First-principles data

TlRbS(110) surface (C2/m), 8.4-Å-thick slab by HSE06 → computed energy gap 1.80 eV